First-principles data

| formula | space group | system | functional | vacuum work function [eV] |
|---|---|---|---|---|
| tetragonal Y2Sc2CSn2 | I4/mmm, #139 | (100)-oriented surface, slab thickness = 11.2 Å | GGA-PBEsol | 3.49 |
| tetragonal Hf3TaMn4 | P4/mmm, #123 | (110)-oriented surface, slab thickness = 8.7 Å | GGA-PBEsol | 4.50 |
| orthorhombic Sc2CuSe | Cmcm, #63 | (010)-oriented surface, slab thickness = 10.5 Å | HISS | 3.46 |
| rhombohedral SrHfP2 | R3m, #160 | (11-20)-oriented surface, slab thickness = 9.6 Å | GGA-PBEsol | 3.54 |